First-principles data

formula	symmetry	case	method	result	measured
Pd$_{2}$PtHf	#123	-	r2SCAN	wavenumber of the lowest-lying optical phonon at the Brillouin zone centre (negative if imaginary) 103.5 cm^-1	-
Rh$_{2}$Ba$_{2}$Si$_{3}$Ge$_{3}$	#5	-1.5% [001] uniaxial strain	r2SCAN	wavenumber of the lowest-lying optical phonon at the Brillouin zone centre (negative if imaginary) 79.36 cm^-1	-
Al$_{3}$PAs$_{2}$	#186	-2% [1-100] uniaxial strain	PBEsol	wavenumber of the lowest-lying optical phonon at the Brillouin zone centre (negative if imaginary) 43.40 cm^-1; average κ$_{L}$ at 300 K 37.12 W/mK; κ$_{L}$ perpendicular to c at 300 K 41.53 W/mK; c-axis lattice thermal conductivity at 300 K 28.30 W/mK; mean κ$_{lat}$ of the monoisotopic crystal at T = 300 K 37.12 W/mK	-
AlNiGe	#216	+2.4% [110] uniaxial strain	PBEsol	wavenumber of the lowest-lying optical phonon at the Brillouin zone centre (negative if imaginary) 199.9 cm^-1	-
ZnInScMg	#47	-	PET-OMat-S (machine-learned potential)	wavenumber of the lowest-lying optical phonon at the Brillouin zone centre (negative if imaginary) 85.53 cm^-1	-
MoNbZr$_{2}$N$_{4}$	#25	-	PET-OMat-S (machine-learned potential)	wavenumber of the lowest-lying optical phonon at the Brillouin zone centre (negative if imaginary) 126.6 cm^-1	-
Cd2Sn3O8	C2/m	-	HSE06	wavenumber of the lowest-lying optical phonon at the Brillouin zone centre (negative if imaginary) 91.16 cm^-1	-
Ga$_{4}$Pb$_{3}$CaO$_{10}$	#1	-	r2SCAN	wavenumber of the lowest-lying optical phonon at the Brillouin zone centre (negative if imaginary) 43.14 cm^-1	-
4Ha-TaSe$_{2}$	-	(0001) in-plane biaxial strain of -3%, no out-of-plane cell relaxation	rVV10	wavenumber of the lowest-lying optical phonon at the Brillouin zone centre (negative if imaginary) 15.39 cm^-1	-
FeZr$_{2}$	#63	-	EAM (force field)	wavenumber of the lowest-lying optical phonon at the Brillouin zone centre (negative if imaginary) 63.67 cm^-1	-
Sc$_{2}$SeS	#166	-	PBEsol	wavenumber of the lowest-lying optical phonon at the Brillouin zone centre (negative if imaginary) 171.0 cm^-1	-
davemaoite (CaSiO$_{3}$)	#221	+4.5% equibiaxial strain in (110)	LDA	wavenumber of the lowest-lying optical phonon at the Brillouin zone centre (negative if imaginary) 128.9 cm^-1; one-third of the trace of the high-frequency dielectric tensor 3.877; zero-frequency electronic refractive index (directional average) 1.969	unstrained CaSiO3 (wollastonite, P-1): refractive index = 1.63 (at 589 nm)
Cu$_{2}$ZrSc$_{3}$	#123	-1.2% equibiaxial strain in (001)	PET-OMat-S (machine-learned potential)	wavenumber of the lowest-lying optical phonon at the Brillouin zone centre (negative if imaginary) 91.42 cm^-1	-
Pd$_{3}$Ti$_{2}$Mg	#123	-	PBEsol	wavenumber of the lowest-lying optical phonon at the Brillouin zone centre (negative if imaginary) 78.95 cm^-1; phonon-induced electrical resistivity parallel to the basal plane at 300 K 33.51 μΩ cm; phonon-induced electrical resistivity in the c direction at 300 K 24.65 μΩ cm; λ$_{e}$-ph 0.555; electronic mean free path at T = 300 K 3.638 nm	-
MnRh2Ga	Fm-3m	-	r2SCAN	wavenumber of the lowest-lying optical phonon at the Brillouin zone centre (negative if imaginary) 189.5 cm^-1	-
AlIn$_{4}$N$_{4}$As	#44	-	r2SCAN	wavenumber of the lowest-lying optical phonon at the Brillouin zone centre (negative if imaginary) 59.38 cm^-1	-
TaAl$_{2}$AsO$_{8}$	#65	-	r2SCAN	wavenumber of the lowest-lying optical phonon at the Brillouin zone centre (negative if imaginary) -54.29 cm^-1; one-third of the trace of the high-frequency dielectric tensor 4.126; zero-frequency electronic refractive index (directional average) 2.031	-
CuLaY	#63	-	r2SCAN	wavenumber of the lowest-lying optical phonon at the Brillouin zone centre (negative if imaginary) 54.80 cm^-1	-
rock-salt CdS	#225	(110) in-plane biaxial strain of +1%, no out-of-plane cell relaxation	MACE-MPA-0 (machine-learned potential)	wavenumber of the lowest-lying optical phonon at the Brillouin zone centre (negative if imaginary) 100.3 cm^-1	-
AlScYAg	#216	-	SevenNet-0 (machine-learned potential)	wavenumber of the lowest-lying optical phonon at the Brillouin zone centre (negative if imaginary) 91.36 cm^-1	-
RuSe$_{2}$	#12	[001], [010] shear strain component = +1.2%	rVV10	wavenumber of the lowest-lying optical phonon at the Brillouin zone centre (negative if imaginary) 97.36 cm^-1	-
CuTiSi$_{2}$	#129	-	HSE06	wavenumber of the lowest-lying optical phonon at the Brillouin zone centre (negative if imaginary) 146.1 cm^-1	-
GaTiCa	#129	-	PET-MAD-S 1.6 (machine-learned potential)	wavenumber of the lowest-lying optical phonon at the Brillouin zone centre (negative if imaginary) 136.9 cm^-1	-
Mg3Zn3S2Se4	Cm	-	r2SCAN	wavenumber of the lowest-lying optical phonon at the Brillouin zone centre (negative if imaginary) 54.03 cm^-1	-
BaAgI5Br	P1	-	r2SCAN	wavenumber of the lowest-lying optical phonon at the Brillouin zone centre (negative if imaginary) 26.86 cm^-1	-
BiMgKBr$_{6}$	#149	-	LDA	wavenumber of the lowest-lying optical phonon at the Brillouin zone centre (negative if imaginary) 15.18 cm^-1; one-third of the trace of the high-frequency dielectric tensor 3.937; zero-frequency electronic refractive index (directional average) 1.984; extraordinary minus ordinary refractive index -0.154	-
SrGeP$_{2}$	#122	-	PBEsol	wavenumber of the lowest-lying optical phonon at the Brillouin zone centre (negative if imaginary) 71.61 cm^-1	-
Ru$_{2}$ScGeP	#107	using the LaRu$_{2}$GeP cell parameters	HSE06	wavenumber of the lowest-lying optical phonon at the Brillouin zone centre (negative if imaginary) 79.62 cm^-1	-
HfCu$_{2}$Rb$_{2}$S$_{4}$	#21	-	AM05	wavenumber of the lowest-lying optical phonon at the Brillouin zone centre (negative if imaginary) 50.76 cm^-1	-
AlTlZnSe$_{3}$Te	#1	-0.5% equibiaxial strain in (001)	PBEsol	wavenumber of the lowest-lying optical phonon at the Brillouin zone centre (negative if imaginary) 53.97 cm^-1	-
In$_{2}$ScYN$_{4}$	#99	(001) in-plane biaxial strain of +2%, no out-of-plane cell relaxation	PBEsol	wavenumber of the lowest-lying optical phonon at the Brillouin zone centre (negative if imaginary) -83.41 cm^-1	-
L10 IrV	#123	-0.5% equibiaxial strain in (100)	MACE-MPA-0 (machine-learned potential)	wavenumber of the lowest-lying optical phonon at the Brillouin zone centre (negative if imaginary) 108.5 cm^-1	-